First-principles data

AgAuF4 in I4/mcm by r²SCAN → electron DOS mass mde 3.7 m_0, electron effective density of states (Nc) at 300 K 1.8e+20 per cm³, energy separation to the next conduction band 0.00 eV, effective hole mass 4.2 m_0, hole DOS effective mass 6.5 m_0, NV (300 K) 4.2e+20 per cm³
Cs3AtCl2 in P-3m1 by r2SCAN+rVV10 → Cs–Cl nearest-neighbor distance 3.49 Å, Cs–At nearest-neighbor distance 3.86 Å
Zr-Pd-Pt compound Zr4PdPt3 in Pm, no. 6 by r²SCAN → C_abs/V of a small sphere in water (400–700 nm) 15 μm²/μm³, C_abs/V of a small sphere in water (700–1350 nm) 5.3 μm²/μm³
sodium indium bromide (NaInBr3) in R3, no. 146 by r2SCAN+rVV10 shifted to the HSE06 gap → static index of refraction (electronic only) 1.98, optical permittivity ε_opt 3.92, index of refraction at 589 nm 2.13, Δn (long-wavelength limit) 0.003, birefringence at 589 nm 0.015, direct-transition absorption onset at α = 1 × 10⁴ cm⁻¹ 2.70 eV
Sr2RuAgN in P4/mmm by r²SCAN → DOS at EF 0.37 per eV per atom
silver indium gallium telluride (AgInGa4Te8) in C2, no. 5 by r2SCAN+rVV10 → formation energy relative to the convex hull 0.0 meV/atom, E_coh 3.09 eV atom⁻¹, mass density 5.71 g/cc, E_form (SOC) -0.366 eV atom⁻¹
Sn2O(C4O4)·H2O in C2/m, no. 12 by r2SCAN+rVV10 → ∂Eg/∂p -120 meV/GPa, calculated volumetric deformation potential of the energy gap 3.41 eV, calculated slope of the minimum direct gap vs. ln(V/V0) 3.80 eV, bulk modulus B 28.5 GPa
lanthanum gold nitride (La2AuN) in Pnma, no. 62 by r2SCAN+rVV10 → spectral reflectance R(λ) at 450 nm 23 %, spectral reflectance R(λ) at 550 nm 26 %, spectral reflectance R(λ) at 633 nm 40 %, spectral reflectance R(λ) at 650 nm 42 %